Computed values

According to hybrid DFT (HSE06), AlGa$_2$PAs$_2$ in No. 119 has a calculated band gap of 2.15 eV.
At the DFT (r2SCAN) level, ordered Mg$_{0.5}$Hg$_{0.25}$Zn$_{0.25}$S in No. 160 shows a CBM effective mass of 0.21 m_0.
At the DFT (PBEsol) level, AgNiSn in P4/nmm shows a formation energy from the elements of -0.05 eV per atom.
According to DFT (r2SCAN), NiIrSrP$_2$ in No. 119 (fixed CaIrNiP$_2$ cell) has a calculated band gap of 0.00 eV.
At the DSH level, tin disulfide (SnS$_2$) in No. 33 shows a calculated band gap of 3.53 eV. In the lab, SnS2 (CdI2 type, P-3m1) shows a band gap of 2.22 eV (single crystal, 300 K, indirect, allowed transitions, optical absorption).
According to WC, CsGaTe2 in P-1 has a CBM effective mass of 0.52 m_0.
According to PET-MAD-S 1.6 (machine-learned potential), Cd$_5$MgS$_2$Te$_4$ in No. 156 has a formation energy from the elements of -0.72 eV per atom.
According to hybrid DFT (HSE06), YbMn2Sb2 in No. 164 (remark: not the ground state) has a formation energy from the elements of -0.62 eV per atom.
According to DFT (r2SCAN), Pt$_3$CaB in No. 99 has a DOS near E$_F$ (about ±0.2 eV) of 0.319 states/eV per atom.
According to DFT (PBEsol), Mg2TaCu in I4/mmm has a formation energy from the elements of 0.28 eV per atom.
At the hybrid DFT (HSE06) level, ordered Mg$_{0.5}$Zn$_{0.5}$ThN$_2$ in No. 25 shows an energy of mixing ΔE$_{mix}$ (reference states: MgThN$_2$ and ZnThN$_2$, both in space group Pmmn) of -8.590 meV/atom.
According to HSEsol+SOC, Ga$_4$In$_2$AuAgLa$_2$ in No. 5 (under biaxial strain of +1.6% in the (001) plane) has a DOS near E$_F$ (about ±0.2 eV) of 0.232 states/eV per atom.
At the DFT (LDA) level, ordered Hf$_{0.5}$Zr$_{0.5}$O$_2$ in No. 115 shows a calculated direct band gap of 4.342 eV.
At the r2SCAN+rVV10 level, GeAs$_2$Te$_4$ in No. 166 (under biaxial strain of -1.2% in the (0001) plane) shows a softest optical mode frequency at q = 0 (negative if unstable) of -51.59 cm-1.
According to r2SCAN+D3(BJ), AuPS2 in Pm (+1% biaxial strain in the (100) plane) has a cell volume per atom of 22.1 A^3/atom.
According to DFT (r2SCAN), YLi$_2$RbCl$_6$ in No. 148 has a softest optical mode frequency at q = 0 (negative if unstable) of 48.48 cm-1, an orientationally averaged electronic relative permittivity ε$_r$,∞ of 2.402, a direction-averaged n(0) of 1.550 and an optical anisotropy Δn (n$_e$ − n$_o$) of -0.086.